HSE06 run on GaN, tin–fluorine defect pair (Sn_Ga–F_i), charge +1, spin 1/2, about C1 symmetry, nucleus: Ga with 4 N at 1.89 to 1.95 Å, 1.89 Å from the atom with the most spin finished: e²qQ/h for ⁶⁹Ga = 18.7 MHz, asymmetry parameter of the electric-field-gradient (EFG) tensor = 0.34, atomic spin population (Voronoi partitioning) = -0.004 electrons, s-projected spin magnetization within the atom's PAW sphere = -0.006 electrons, p contribution to the site's PAW-sphere spin magnetisation = -0.010 electrons, d contribution to the site's PAW-sphere spin magnetisation = 0.011 electrons
r2SCAN on HSE06 geometries run on β-Ga2O3 (space group C2/m), technetium-on-gallium substitution, charge +1, spin 3/2, on the Ga site with 6 O at a mean 2.00 Å, about Cs symmetry, nucleus: Ga with 4 O at 1.82 to 1.89 Å, 3.45 Å from the atom with the most spin, mean of 2 alike finished: e²qQ/h for ⁶⁹Ga = 20.2 MHz, atomic spin population (Voronoi partitioning) = 0.004 electrons